Calculated properties

At the DFT (r2SCAN) level, Pca2₁ ZrO2 with 6.25% Si on the cation sites ((111) film with εxx = εyy = 0% in the film plane, one Zr30Si2O64 SQS supercell, homogeneous reversal via space group Pbcm, O atoms traversing the cation planes) (remark: not checked against measurements) shows a polarisation switching barrier of 184.2 meV per formula unit, an energy difference between the reversed and initial states at fixed dopant positions of 0.2 meV per formula unit and a half of the polarisation reversal 2P_s along the c-axis of 81.0 μC cm⁻². At the DFT (LDA) level, polar o-ZrO2 with 9.38% of the cations replaced by Pb and 4.69% of the O sites left vacant as compensation (zero pressure, single Zr29Pb3O61 SQS realization, uniform (no nucleation or domain walls) switching via Pbcm with through-plane O displacement past the cations) (remark: not checked against measurements) shows a polarisation switching barrier of 104.4 meV per formula unit, an energy difference between the reversed and initial states at fixed dopant positions of 0.4 meV per formula unit and a half of the polarisation reversal 2P_s along the c-axis of 61.2 μC cm⁻². According to DFT (r2SCAN), nonstoichiometric wurtzite-type ZnO in which 6.25% of the oxygen positions are left empty and uncompensated (mechanically free, Zn48O45 cell, lowest of the unconstrained pathways found for reversing the polarization of 48 formula units) (remark: not checked against measurements) has a polarisation switching barrier of 57.4 meV per formula unit. At the r²SCAN+rVV10 level, wz-AlN with a cation-site Sc concentration of 41.7% ((0001) film, +2% biaxial strain, Al28Sc20N48 SQS cell, homogeneous polarization switching via the h-BN-like structure) (remark: not checked against measurements) shows a polarisation switching barrier of 66.8 meV per formula unit and an energy difference between the reversed and initial states at fixed dopant positions of -2.0 meV per formula unit.